First-principles data

KLiNaTe4V (I-4)
functional: r²SCAN
remark: without LO-TO splitting
highest Γ-point phonon frequency: 308 cm^-1

Li2GeS3 (Cc)
functional: HSE06
ΔHf: -1.00 eV/atom